monoclinic LaY<sub>2</sub>Tl<sub>3</sub>Se<sub>6</sub> in C2/m was studied in r2SCAN+rVV10+SOC (remark: doubtful: it includes the strain energy of another functional's geometry), where its LaTlSe<sub>2</sub>–YTlSe<sub>2</sub> mixing energy (R-3m endmembers as reference) equals 4.571 meV atom⁻¹.